monoclinic Ba(ClO₂)₂ in #5
functional: r2SCAN
formation energy: -0.85 eV per atom
observed: Ba(ClO2)2 (phase not stated): formation enthalpy -662 kJ/mol (298.15 K)

orthorhombic intermetallic NaLiAu in #62
functional: r2SCAN
formation energy: -0.34 eV per atom

ilmenite-type ZnGeO₃
functional: rev-vdW-DF2
formation energy: -1.69 eV per atom

tetragonal Li₂NiSi₂ (lithium nickel silicide) in #141
functional: r2SCAN
formation energy: -0.29 eV per atom

orthorhombic K₂TiO₃ (potassium titanium oxide) in #63
functional: r²SCAN+rVV10
formation energy: -2.70 eV per atom
observed: formation enthalpy -1610 kJ/mol

rhombohedral Ca₂BeSiS in #166
functional: r2SCAN
formation energy: -1.22 eV per atom

tetragonal KBa₂H₂I₃ in #139
functional: r2SCAN
formation energy: -1.48 eV per atom

monoclinic Rb₇Ag₃W₂O₈ (rubidium silver tungsten oxide) in #8
functional: r²SCAN+rVV10
formation energy: -1.51 eV per atom

cubic intermetallic Y₄NiZn₃ in #229
functional: r2SCAN
formation energy: -0.35 eV per atom

L-SbOF
functional: r2SCAN
formation energy: -1.91 eV per atom

cubic BeCo₂O₄ (beryllium cobalt oxide) in #227
functional: r²SCAN+U
formation energy: -1.73 eV per atom

hexagonal intermetallic ScBe₅ in #191
functional: r2SCAN
formation energy: -0.21 eV per atom